solid La(C8H17N2)3 (C8H17N2 has SMILES CC[N-]C(C)=NC(C)(C)C), molecular solid, P21/c, 4 f.u. per primitive cell, assumed isostructural with the gadolinium analogue; rev-vdW-DF2; La-N bond length (avg.) 2.530 Å; closest intermolecular H···H contact 2.07 Å; intermolecular d_min(C···H) 2.82 Å; intermolecular d_min(N···H) 2.84 Å